Simulation summary

r2SCAN run on monoclinic Co2Cd2RbKCl12 (space group No. 5) finished: density = 2.966 g/cm³, mean distance to the nearest neighbour = 2.406 Å, lattice constant a = 15.36 Å, lattice constant b = 11.13 Å, lattice constant c = 6.431 Å, β of the conventional cell = 114.6 °
PBEsol run on monoclinic Pd2Co3Ru2 (space group No. 12) finished: density = 11.22 g/cm³, mean distance to the nearest neighbour = 2.522 Å, lattice constant a = 8.202 Å, lattice constant b = 3.693 Å, lattice constant c = 5.852 Å, β of the conventional cell = 98.79 °
HSE06+D3 run on C6H5FN2 (space group P-1), at 4 GPa finished: density = 1.722 g/cm³, mean distance to the nearest neighbour = 1.124 Å, mean distance from the F site to its first shell of neighbours = 1.048 Å
PBEsol run on Al6VCrMn8 (space group I4/mmm) (remark: doubtful) finished: density = 6.083 g/cm³, mean distance to the nearest neighbour = 2.485 Å, lattice constant a = 4.014 Å, lattice constant c = 23.86 Å, mean distance from the Al site to its first shell of neighbours = 2.650 Å
r2SCAN run on monoclinic MoTaCr2C4 (space group No. 8) finished: density = 9.195 g/cm³, mean distance to the nearest neighbour = 2.089 Å, lattice constant a = 9.909 Å, lattice constant b = 5.714 Å, lattice constant c = 7.382 Å, β of the conventional cell = 132.2 °
PBEsol run on cubic Ni3FeS4 (space group No. 215), ε_biax = +2% in the (001) plane finished: density = 4.541 g/cm³, mean distance to the nearest neighbour = 2.163 Å, shortest distance from Fe to its first shell of neighbours = 2.150 Å, longest distance from Fe to its first shell of neighbours = 2.150 Å, strain normal to the (001) plane = -1.000 %
r2SCAN run on PbMn2F6 (space group P-31m), spins alternating (11-20) planes finished: density = 5.148 g/cm³, mean distance to the nearest neighbour = 2.154 Å
PBEsol run on rhombohedral AgCo3Ir (space group No. 160) finished: density = 12.56 g/cm³, mean distance to the nearest neighbour = 2.499 Å, lattice constant a = 2.626 Å, lattice constant c = 31.69 Å, mean distance from the Ag site to its 12 nearest neighbours = 2.677 Å